We ran PBEsol on W diffusion along the coincidence interface between Mo (110) and the (0001) face of β-Si3N4 (15:2 surface unit cells, twist angle 19.5°, in-plane strain in Si3N4 of 3.6% and 1.5%) (remark: the same calculation in r2SCAN missed its lab check; an idealized interface) and found that its energy of the substitutional W above the most stable state of W there is 0.00 eV, its energy of the pair of substitutional W and a vacancy on Mo sites above the most stable state of W there is 1.05 eV and its energy of the W interstitial or interstitialcy above the most stable state of W there is 0.98 eV.
When W diffusion in fcc Rh along the Σ3 (111) symmetric tilt grain boundary with tilt axis [1-10] is calculated with r²SCAN (remark: this method missed its lab check), the energy of the substitutional W above the most stable state of W there is 0.00 eV and the energy of the pair of substitutional W and a vacancy on Rh sites above the most stable state of W there is 1.47 eV.
When W diffusion along the Ru(0001)/N-terminated TiN(111) coincidence interface (16:13 surface unit cells, twist angle 13.9°, in-plane strain in TiN of 0.3% and 0.3%) is calculated with r²SCAN (remark: this method missed its lab check; an idealized interface), the energy of the substitutional W above the most stable state of W there is 0.00 eV and the energy of the pair of substitutional W and a vacancy on Ru sites above the most stable state of W there is 0.78 eV.
We ran r²SCAN on diffusion of tungsten in bulk molybdenum (remark: this method missed its lab check) and found that its energy of the substitutional W above the most stable state of W there is 0.00 eV and its energy of the pair of substitutional W and a vacancy on Mo sites above the most stable state of W there is 3.06 eV.